First-principles data

spin-polarized r2SCAN+rVV10 on geometries relaxed without spin predicts that a ferroelectric o-phase (Pca21) Hf0.5Zr0.5O2 (001) layer between two grounded Ti-terminated TiN (111) contacts (8 cation planes thick, ordered alloy, rock-salt TiN strained to fit the film, abrupt single-domain model, polarization counted from cubic fluorite, polarized from bottom to top, with one added H atom in the bottom electrode, one per 79 Å², neutral cell) (remark: not checked against measurements; the film became distorted at an interface) has a formation energy of the inserted hydrogen atom relative to H2 at 0 K, uncorrected of 2.00 eV. LDA on r2SCAN+rVV10 geometries gives a shorted MIM capacitor with a wurtzite Al0.67Sc0.33N(0001) dielectric and Pt(111) electrodes (8 cation planes thick, ordered alloy with zigzag chains of the rarer cation, fcc Pt strained to fit the film, abrupt single-domain model, polarized from bottom to top, with one added H atom in the layer of cation plane 5 from the bottom, one per 55 Å², neutral cell) (remark: not checked against measurements) a formation energy of the inserted hydrogen atom relative to H2 at 0 K, uncorrected of 0.28 eV.